Calculated properties

Crystal  System  Theory  Remark  Result
amorphous SiO2 surface with an OH density of 4.1 nm⁻²  reaction [C2H2N3]* + HfCp(NMe2)3 → NMe2* + [C2H2N3]Hf(C5H5)(NMe2)2 (HfCp(NMe2)3 = (cyclopentadienyl)tris(dimethylamido)hafnium) at a full inhibitor layer of 1,2,4-triazole (bound by triazole + OH* → C2H2N3* + H2O; 3.4 per nm²), 1.45 nm² supercell, gas pressure 10 Pa  transition-state theory on rev-vdW-DF2//r2SCAN+rVV10  not checked against measurements; a higher saddle may lie on the way; an unconfirmed saddle; one patch of a glass that a learned potential made; the by-product is still bonded; the separated products may be too high; the slab has a lower form; with estimated vibrations  log10 of the net rate per site in s⁻¹ at 150 °C, ignoring competing reactions -0.7; log10 of the net rate per site in s⁻¹ at 250 °C, ignoring competing reactions -1.3; log10 of the net rate per site in s⁻¹ at 350 °C, ignoring competing reactions -1.8
amorphous Al2O3 with 7.2 OH per nm²  reaction O-H* + HfCl4 → O-HfCl3* + HCl at a full inhibitor layer of (dimethylamino)trimethylsilane (bound by SiMe3(NMe2) + H* → SiC3H9* + C2H7N; 2.7 per nm²), less one molecule per cell,, 1.11 nm² cell, gas at 10 Pa  transition-state theory on r2SCAN+rVV10  not checked against measurements; one patch of a glass that a learned potential made; the slab has a lower form; with estimated vibrations  log10 of the net rate per site in s⁻¹ at 150 °C, ignoring competing reactions 2.7; log10 of the net rate per site in s⁻¹ at 250 °C, ignoring competing reactions 4.0; log10 of the net rate per site in s⁻¹ at 350 °C, ignoring competing reactions 4.1
clean Ru(0001)  reaction Hf(NMe2)4 → Hf(NMe2)3* + NMe2* (Hf(NMe2)4 = tetrakis(dimethylamido)hafnium) at a full inhibitor layer of pivalic acid (bound by tBuCOOH → C5H9O2* + ½ H2; 3.8 per nm²), 1.57 nm² supercell, gas pressure 10 Pa  transition-state theory on optB88-vdW//r2SCAN+rVV10  not checked against measurements; from a constrained structure, not a true saddle; the final products' energy is unknown; with estimated vibrations  log10 of the net rate per site in s⁻¹ at 150 °C, ignoring competing reactions -58.7; log10 of the net rate per site in s⁻¹ at 250 °C, ignoring competing reactions -48.8; log10 of the net rate per site in s⁻¹ at 350 °C, ignoring competing reactions -42.0
amorphous HfO2 with 6.7 OH per nm²  reaction O-H* + SiH4 → O-SiH3* + H2, 1.19 nm² cell, gas at 10 Pa  transition-state theory on r2SCAN+rVV10  this method missed its lab check on sticking probabilities; one patch of a glass that a learned potential made  log10 of the net rate per site in s⁻¹ at 150 °C, ignoring competing reactions -3.7; log10 of the net rate per site in s⁻¹ at 250 °C, ignoring competing reactions -2.7; log10 of the net rate per site in s⁻¹ at 350 °C, ignoring competing reactions -2.1; log10 of the net rate per site in s⁻¹ at 450 °C, ignoring competing reactions -1.6
bare W(110)  reaction MoO2Cl2 → MoO2Cl* + Cl* at a full inhibitor layer of acetic acid (bound by AcOH → C2H3O2* + ½ H2; 7.4 per nm²), less one molecule per cell,, 1.48 nm² cell, gas at 10 Pa  transition-state theory on r2SCAN+rVV10  not checked against measurements; a product has no bond to the surface, and might desorb; an unconfirmed saddle; the inhibitors move aside, over an unknown barrier; the product can fall back, so it assumes a further step that takes 1 s; with estimated vibrations  log10 of the net rate per site in s⁻¹ at 250 °C, ignoring competing reactions -17.2; log10 of the net rate per site in s⁻¹ at 400 °C, ignoring competing reactions -16.1; log10 of the net rate per site in s⁻¹ at 550 °C, ignoring competing reactions -15.7
amorphous Si3N4 surface with 4.3 NH2 nm⁻² and 4.3 NH nm⁻²  reaction [C5H7O2]* + HfI4 → I* + [C5H7O2]HfI3 at a full inhibitor layer of acetylacetone (enol) (bound by Hacac + NH2* → C5H7O2* + NH3; 3.4 per nm²), 1.16 nm² supercell, gas pressure 10 Pa  transition-state theory on HSE06-D3(BJ)//r2SCAN+rVV10  not checked against measurements; a higher saddle may lie on the way; its edge-sharing tetrahedra may be unusually reactive; one patch of a glass that a learned potential made; the slab has a lower form; with estimated vibrations  log10 of the net rate per site in s⁻¹ at 150 °C, ignoring competing reactions -34.6; log10 of the net rate per site in s⁻¹ at 250 °C, ignoring competing reactions -25.8; log10 of the net rate per site in s⁻¹ at 350 °C, ignoring competing reactions -21.8
clean Cu(111)  reaction [C5H7O2]* + HfCp(NMe2)3 → NMe2* + [C5H7O2]Hf(C5H5)(NMe2)2* (HfCp(NMe2)3 = (cyclopentadienyl)tris(dimethylamido)hafnium) at a full inhibitor layer of acetylacetone (enol) (bound by Hacac → C5H7O2* + ½ H2; 2.7 per nm²), 1.48 nm² supercell, gas pressure 10 Pa  transition-state theory on rev-vdW-DF2//r2SCAN+rVV10  not checked against measurements; a product has no bond to the surface, and might desorb; an unconfirmed saddle; with estimated vibrations  log10 of the net rate per site in s⁻¹ at 150 °C, ignoring competing reactions -14.3; log10 of the net rate per site in s⁻¹ at 250 °C, ignoring competing reactions -12.1; log10 of the net rate per site in s⁻¹ at 350 °C, ignoring competing reactions -10.5
clean Mo(110)  reaction Mo(NtBu)2(NMe2)2 → Mo(NtBu)(NMe2)2* + NtBu* (Mo(NtBu)2(NMe2)2 = bis(tert-butylimido)bis(dimethylamido)molybdenum) at a full inhibitor layer of acetylacetone (enol) (bound by Hacac → C5H7O2* + ½ H2; 3.3 per nm²), 1.54 nm² supercell, gas pressure 10 Pa  transition-state theory on r2SCAN+rVV10  not checked against measurements; from a constrained structure, not a true saddle; its electronic state is in doubt; the final products' energy is unknown; the inhibitors move aside, over an unknown barrier; with estimated vibrations  log10 of the net rate per site in s⁻¹ at 150 °C, ignoring competing reactions -76.8; log10 of the net rate per site in s⁻¹ at 250 °C, ignoring competing reactions -63.3; log10 of the net rate per site in s⁻¹ at 350 °C, ignoring competing reactions -54.1
Cu2O(100) with 5.6 bridging OH per nm² (a model of copper's native oxide)  reaction O-[C4H12NSi]* + HfCl4 → O-HfCl3* + [C4H12NSi]Cl at a full inhibitor layer of bis(dimethylamino)dimethylsilane (bound by SiMe2(NMe2)2 + H* → SiC4H12N* + C2H7N; 1.4 per nm²), 1.43 nm² cell, gas at 10 Pa  transition-state theory on rev-vdW-DF2//r2SCAN+rVV10  not checked against measurements; with estimated vibrations  log10 of the net rate per site in s⁻¹ at 150 °C, ignoring competing reactions -10.2; log10 of the net rate per site in s⁻¹ at 250 °C, ignoring competing reactions -7.4; log10 of the net rate per site in s⁻¹ at 350 °C, ignoring competing reactions -6.3
pristine (100) surface of TiN  reaction Hf(OiPr)4 → Hf(OiPr)3* + OiPr* (Hf(OiPr)4 = tetraisopropoxohafnium), 1.78 nm² supercell, gas pressure 10 Pa  transition-state theory on optB88-vdW//r2SCAN+rVV10  r2SCAN+rVV10 missed its lab check on sticking probabilities; the product can fall back, so it assumes a further step that takes 1 s; with estimated vibrations  log10 of the net rate per site in s⁻¹ at 150 °C, ignoring competing reactions -14.8; log10 of the net rate per site in s⁻¹ at 250 °C, ignoring competing reactions -12.1; log10 of the net rate per site in s⁻¹ at 350 °C, ignoring competing reactions -10.2; log10 of the net rate per site in s⁻¹ at 450 °C, ignoring competing reactions -8.8